First-principles data

Crystal	Symmetry	Functional	Result
rhombohedral AlAsO3 (aluminum arsenite)	R-3	r2SCAN+rVV10 shifted to the HSE06 gap	RI at 589 nm (polarization ⊥ c) 1.90; refractive index at 589 nm for light polarized along c 1.77
orthorhombic Rb2NaCaCl5	Cmcm	r2SCAN+rVV10 shifted to the HSE06 gap	a-axis refractive index at 589 nm 1.65; index of refraction for b-polarized light (589 nm) 1.64; refractive index at 589 nm for light polarized along c 1.63
Rb3LaAc2O6	C2/m	r2SCAN shifted to the HSE06 gap	index of refraction at 589 nm for light polarized perpendicular to the ab-plane 1.82; a-axis refractive index at 589 nm 1.90; index of refraction for b-polarized light (589 nm) 1.90
orthorhombic KNiRhF6	Imma	r2SCAN+U shifted to the HSE06 gap	a-axis refractive index at 589 nm 1.60; index of refraction for b-polarized light (589 nm) 1.65; refractive index at 589 nm for light polarized along c 1.58
NiSn(BO3)2	R-3	r2SCAN+U shifted to the HSE06 gap	RI at 589 nm (polarization ⊥ c) 1.88; refractive index at 589 nm for light polarized along c 1.79
CsMgScF6	Imma	r2SCAN shifted to the HSE06 gap	a-axis refractive index at 589 nm 1.45; index of refraction for b-polarized light (589 nm) 1.44; refractive index at 589 nm for light polarized along c 1.45
monoclinic SrLaO2At	P2_1/m	r2SCAN shifted to the HSE06 gap with spin–orbit coupling	refractive index at 589 nm for light polarized almost perpendicular to the bc plane 2.05; index of refraction for b-polarized light (589 nm) 2.10; principal refractive index at 589 nm (axis inclined 5° to c) 2.15
monoclinic H6TeO6	P2_1/c	r2SCAN+rVV10 shifted to the HSE06 gap	index of refraction for b-polarized light (589 nm) 1.61; principal refractive index at 589 nm (40° from a) 1.61; principal refractive index at 589 nm (axis inclined 49° to c) 1.64
tetragonal ordered CeOBr0.5Cl0.5	P4mm	r2SCAN+U shifted to the HSE06 gap	RI at 589 nm (polarization ⊥ c) 2.01; refractive index at 589 nm for light polarized along c 1.96
trigonal SrTa2O6 (strontium metatantalate)	P-31m	r2SCAN shifted to the HSE06 gap	RI at 589 nm (polarization ⊥ c) 2.00; refractive index at 589 nm for light polarized along c 1.89
GdI2	P63/mmc	r2SCAN+rVV10 shifted to the HSE06 gap	RI at 589 nm (polarization ⊥ c) 3.14; refractive index at 589 nm for light polarized along c 2.36
monoclinic PbFeO4	P2/c	r2SCAN+U shifted to the HSE06 gap	principal refractive index at 589 nm (axis inclined 19° to c) 2.50; n(589 nm) at 27° from the b axis 3.66; principal refractive index at 589 nm (36° from a) 4.03
trigonal ordered Rb0.5K1.5SO4	P-3m1	r2SCAN shifted to the HSE06 gap	RI at 589 nm (polarization ⊥ c) 1.51; refractive index at 589 nm for light polarized along c 1.52
Sr2Co(SeO3)2Cl2	P21/c	r2SCAN+U shifted to the HSE06 gap	index of refraction at 589 nm for light polarized perpendicular to the ab-plane 1.81; a-axis refractive index at 589 nm 1.89; index of refraction for b-polarized light (589 nm) 1.89
Na3AlCr2Se6	C2/m	r2SCAN shifted to the HSE06 gap	index of refraction at 589 nm for light polarized perpendicular to the ab-plane 2.81; a-axis refractive index at 589 nm 3.37; index of refraction for b-polarized light (589 nm) 3.38
LaSc3Te6	P21/m	r2SCAN shifted to the HSE06 gap with spin–orbit coupling	index of refraction for b-polarized light (589 nm) 3.91; principal refractive index at 589 nm (47° from a) 3.92; principal refractive index at 589 nm (axis inclined 28° to c) 4.19
monoclinic K3La2SmTe6	C2/m	r2SCAN+rVV10 shifted to the HSE06 gap	index of refraction at 589 nm for light polarized perpendicular to the ab-plane 2.57; index of refraction for b-polarized light (589 nm) 2.85; a-axis refractive index at 589 nm 2.85
tetragonal KCuO	I4/mmm	r2SCAN shifted to the HSE06 gap	RI at 589 nm (polarization ⊥ c) 2.02; refractive index at 589 nm for light polarized along c 1.86
orthorhombic AuScSnSeS2	Cmcm	r2SCAN shifted to the HSE06 gap	a-axis refractive index at 589 nm 4.62; index of refraction for b-polarized light (589 nm) 5.21; refractive index at 589 nm for light polarized along c 3.89
monoclinic NiSb2F8	C2/c	r2SCAN+U shifted to the HSE06 gap	index of refraction for b-polarized light (589 nm) 1.57; principal refractive index at 589 nm (axis inclined 6° to c) 1.57; refractive index at 589 nm for light polarized almost perpendicular to the bc plane 1.60
rhombohedral CuAl2Cr3Se8	R3m	r2SCAN shifted to the HSE06 gap	RI at 589 nm (polarization ⊥ c) 3.66; refractive index at 589 nm for light polarized along c 4.42
Ag2MgGeS4	I-4	r2SCAN shifted to the HSE06 gap	RI at 589 nm (polarization ⊥ c) 2.52; refractive index at 589 nm for light polarized along c 2.48
RbYCuBr6	P1	r2SCAN+rVV10 shifted to the HSE06 gap	principal refractive index at 589 nm (axis inclined 29° to c) 1.89; n(589 nm) at 53° from the b axis 2.03; principal refractive index at 589 nm (23° from a) 2.18
monoclinic K3Ba2NpSe6	C2/m	r2SCAN+rVV10 shifted to the HSE06 gap	index of refraction for b-polarized light (589 nm) 2.10; principal refractive index at 589 nm (46° from a) 2.25; principal refractive index at 589 nm (axis inclined 27° to c) 2.28